Computed values

Formula & Symmetry & System & Theory & Remark & Result & expt. \\
\hline
Cu4Al3(11-20) & R3m & 4.1 Å film & HISS & - & work function 4.4 eV & - \\
zinc-blende ZnSe & F-43m & Pt_{Zn} center, 1 in 16 & r2SCAN meta-GGA & - & lattice constant a 5.671 Å; mean distance from the doped site to its 4 nearest neighbours 2.494 Å; change in volume per atom 0.309 % & - \\
Mo3Si4 & I4/mmm & neutral V_{Mo} center (14-fold site), 35-atom cell & DFT (PBEsol) & - & density of states within about 0.4 eV of the Fermi level 0.294 states/eV per atom & - \\
Ga6NPAs4 & Cm & neutral As vacancy (site 2 of 4), 36-atom cell, from the pure elements & r2SCAN+rVV10 & - & defect formation energy 2.8 eV & - \\
Ti2RuZn & P4/mmm & Ni_{Zn} center, 1 in 8 & r2SCAN meta-GGA & - & density of states within about 0.4 eV of the Fermi level 0.577 states/eV per atom & - \\
BiO2 & C2/c & P_{Bi} center (6-fold site), 1 in 12 & HSE06 hybrid DFT & - & theoretical widest gap near the Fermi level 2.094 eV; theoretical gap between filled and empty levels 2.094 eV & undoped BiO2 (monoclinic, C2/c): optical gap = 2.0 eV (powder, UV-Vis diffuse reflectance) \\
MgAuZn2 & I-4m2 & (100) surface, 6.1 Å film & r2SCAN meta-GGA & - & mean distance to the nearest neighbour 2.719 Å; distance between the film's outermost nuclei 4.556 Å; shortest distance between two atoms 2.633 Å & - \\
Ta4Nb3V & P4/mmm & neutral Vac_{Nb} center (14-fold site), 32-atom cell & optB88-vdW & - & density of states within about 0.4 eV of the Fermi level 1.404 states/eV per atom & - \\
Be4FeSi & F-43m & Ru_{Fe} center, 1 in 8 & DFT-LDA & - & substitution energy -0.3 eV & - \\
Ca2RhIn8 & P4/mmm & neutral V_{Ca} center, 33-atom cell & N12 & - & density of states within about 0.4 eV of the Fermi level 0.432 states/eV per atom & - \\
Ti3Nb2Ru5 & P4/mmm & - & r2SCAN meta-GGA & - & density of states within about 0.2 eV of the Fermi level 0.599 states/eV per atom & - \\
CaPdCuGa(11-20) & R3m & 4.3 Å film & r2SCAN meta-GGA & doubtful & work function 3.8 eV & - \\